crystal; space group; system; functional; remark; result
H-decorated O vacancy near the interface of amorphous Al2O3 on amorphous SiO2; -; 1.7 Å into the a-SiO2 from interface 1; HISS; "one site in one model; a metastable level in HSE06; the same calculation in HSE06 missed its lab check"; transition level above valence band of amorphous Al2O3 (0/-1) 4.49 eV
hydroxylated α-Al2O3(0001) surface with 15.3 nm⁻² of bridging OH; -; "reaction O-Ta(NMe2)4* + H2O → O-Ta(NMe2)3(OH)* + HNMe2 (co-reactant's ligand exchange; following O-H* + Ta(NMe2)5 → O-Ta(NMe2)4* + HNMe2; the grafted Ta is bonded to one O of the surface), cell area 1.37 nm²"; RPBE//r2SCAN+rVV10; "r2SCAN+rVV10 missed its lab check on barriers; a higher saddle may lie on the way"; "activation barrier (from the adsorbed state) 0.72 eV; transition-state energy (relative to the separated reactants) 0.54 eV; reverse barrier (from the adsorbed products) 1.41 eV"
MgZnO2 (Pmc21) with 3.12% of the O sites occupied by H (1.3×10²¹ cm⁻³); -; ordered alloy, periodic array of neutral dopants, site beside 2 Mg and 2 Zn, at the undoped r2SCAN lattice, site symmetry m, no spin-orbit coupling; HSE06 on r2SCAN geometries; "this method missed its lab check; another form is close in energy, and other methods may prefer it"; calculated change in the band gap on doping (between the host-like band edges) 0.103 eV
wurtzite ZnO; P63mc; Mg on Zn's site next to a vacancy of O, net spin 0 μB at charge +2 and 1 μB at charge +1; HSE06; "one charge is never the lowest (negative U); the pair isn't bound at some charges; such values missed their lab check"; "relaxation energy (charge +2, from the geometry of charge +1) 1.35 eV; Huang Rhys factor (charge +2, from the geometry of charge +1) 67; effective phonon energy (charge +2, along the +2/+1 configuration coordinate) 18 meV; effective phonon energy (charge +1, along the +2/+1 configuration coordinate) 16 meV; emission width at 0 K (hole capture at charge +1) 0.42 eV"
rutile SnO2; No. 136; point defect Tc_{Sn}, charge +2, spin 1/2, about D2h symmetry, nucleus: O with 3 Sn at 2.04 to 2.07 Å, 5.67 Å from the atom with the most spin, mean of 4 alike; r2SCAN on HSE06 geometries; in a test radical the isotropic part was over 25% off the all-electron value; "isotropic ¹⁷O hyperfine coupling a -0.68 MHz; axial ¹⁷O hyperfine coupling b (A∥ = a + 2b) -0.26 MHz"
amorphous oxide of Ga and Zn in the atomic ratio 5:1; -; "Ga atom (bonded to 4 O; 3.24 Å from the defect) at interstitial H (charge -1; as a hydroxyl; nearest metals Ga at 2.3 Å, Ga at 2.6 Å, Ga at 2.7 Å, Zn at 3.0 Å and Ga at 3.2 Å)"; LAK on r2SCAN geometries; "such values missed their lab check; a learned potential made the glass; metals trap two of the electrons; includes a lasting rearrangement of the glass"; quadrupole coupling C_Q of ⁷¹Ga 20.3 MHz
initially clean Cu(111) with 13.7 H atoms added per nm²; -; recoil ejection of CuH from the surface, outward-normal kick to the whole CuH group incl. shared ligands, 9 Cu-Cu, 2 Cu-H and 2 H-Cu bonds to the surface, Cu 0.79 Å below the highest atom, 0.66 nm² cell, 0 K, single trajectory at 5.716 eV recoil, departing fragment = kicked atoms plus ligands still attached, minus any that broke away; r2SCAN molecular dynamics; -; "force pulling the departing fragment back (at 13.95 fs) 1.19 eV/Å; force pulling the departing fragment back (at 26.97 fs) 0.94 eV/Å; force pulling the departing fragment back (at 40.17 fs) 2.13 eV/Å; force pulling the departing fragment back (at 55.57 fs) 2.19 eV/Å; force pulling the departing fragment back (at 73.17 fs) 2.25 eV/Å; force pulling the departing fragment back (at 99.57 fs) 1.54 eV/Å"
gaseous Fe(allyl); -; name: (allyl)iron; G0W0@ωB97X-D3(BJ)//ωB97X-D3(BJ); "not checked against measurements; a ground state's spin is unsure"; "binding energy of occupied level 7 (counted from the highest, with levels of like energy grouped) 11.9 eV; binding energy of occupied level 8 (counted from the highest, with levels of like energy grouped) 12.4 eV; binding energy of occupied level 9 (counted from the highest, with levels of like energy grouped) 12.6 eV; binding energy of occupied level 10 (counted from the highest, with levels of like energy grouped) 12.7 eV; binding energy of occupied level 11 (counted from the highest, with levels of like energy grouped) 12.8 eV; binding energy of occupied level 12 (counted from the highest, with levels of like energy grouped) 13.4 eV"
MoCl5(ads) → MoCl4(ads) + Cl(ads) on tetragonal MoSi2(112) (Si termination, Cl precoverage 6.5 nm⁻²); -; supercell area of 1.24 nm²; r2SCAN+rVV10//rev-vdW-DF2; "the same calculation in rev-vdW-DF2 missed its lab check on clean surfaces' barriers; the barrier may be far too high, as the path may not begin at the reactant's lowest pose; the saddle has no imaginary mode on a rigid slab; the surface itself rearranges; the layer rearranges into a higher form than its reference, and a lower one may exist; may include a further rebuilding of the surface; the saddle is mainly another motion than the bond's breaking; it binds differently on the clean surface; further bonds break past the saddle"; energy of the transition state less that on the clean surface, both relative to the gas 4.17 eV
cubic In2O3; -; (Mo_{In}–N_{O}) defect complex, charge +1, spin 1/2, on the In site with 6 O at a mean 2.19 Å, about C1 symmetry, nucleus: In with 6 O at 2.12 to 2.24 Å, 3.95 Å from the atom with the most spin; PBEsol on HSE06 geometries; not a gapped ground state in this method; "quadrupole coupling eQVzz/h of ¹¹⁵In -121 MHz; net spin on the atom (in its Voronoi cell) 0.005 electrons"
ScF3(100) at its sixfold site; -; reaction Sc* + F* + CH3OH(g) → Sc(OCH3)* + HF(g) at a top Sc atom (originally bonded to 6 F), 1.62 nm² cell; r2SCAN+rVV10; not checked against measurements; reaction energy of the ligand's uptake 0.32 eV
CH2OH adsorbed on CO-precovered Mo(110) with 12.5 CO per nm²; -; supercell area of 1.12 nm²; r2SCAN+rVV10//rev-vdW-DF2; the same calculation in rev-vdW-DF2 missed its lab check on clean surfaces; "formation energy (against CH4(g), H2O(g) and H2(g)) 1.21 eV; change in adsorption energy from the clean surface (positive if weaker) 0.75 eV"
zinc-blende InP; F-43m; O on P's site next to O on P's site, charge 0, atom: P with 4 In at 2.54 to 2.74 Å, 4.3 Å from the defect; HSE06 ΔSCF on r2SCAN geometries; "such values missed their lab check, which had only other elements; one k-point can split like atoms by about 0.3 eV"; core-level P 2p binding-energy shift (relative to the perfect crystal) -0.34 eV
amorphous indium gallium zinc oxide with an atomic ratio of In:Ga:Zn = 3:1:1; -; "O atom (of a hydroxyl; neighbours Ga at 2.16 Å (which has 5 O), In at 2.20 Å (6 O), In at 2.20 Å (6 O); H at 0.969 Å; 0.97 Å from the defect) at an O vacancy holding two H (charge +2; as one H on metal and a hydroxyl; the missing O was bonded to 4 In; nearest metals In at 2.1 Å, In at 2.5 Å, In at 2.6 Å, In at 3.1 Å and In at 3.7 Å)"; HSE06 on r2SCAN geometries; "such values missed their lab check; a learned potential made the glass"; "quadrupole coupling C_Q of ¹⁷O -5.73 MHz; field-gradient asymmetry η 0.51"
V_O near the Si2N2O/Si(001) interface; -; 2.3 Å into a-Si2N2O from interface 1, 2 Si neighbors, EF = E_VBM(Si), O2 molecule reference; HISS; "one site in one model; not checked against measurements"; formation energy (charge 0) 5.67 eV
thermal Ru(Me-amd)2(CO)2/O3/H2 ALD process for Ru on Ru(10-15); -; doses: 10 Pa for 2 s then 100 Pa for 10 s then 100 Pa for 10 s, with 5 s purges, Me-amd: N,N'-dimethylacetamidinate; a mean-field microkinetic model on r2SCAN+rVV10//rev-vdW-DF2 (worse than guessing on published processes); "this model missed its lab check; every site acts as a step edge in the model; the precursor already loosens a ligand as it lands; the model has no sink for the precursor's carbon, so any that stays limits growth; no growth of Ru; that may be false, as this functional puts deposition too far uphill"; net Ru growth per cycle (100 °C) 0.12 atoms/nm²